Simulation summary

monoclinic ordered Mg₀.₄Cd₀.₆Se₀.₃S₀.₁Te₀.₆ in C2, monoclinic by SevenNet-0 (machine-learned potential) → volume 32 Å³/atom
Ir2Pt2Cu3 in P-1 by r²SCAN+rVV10 → volume 13 Å³/atom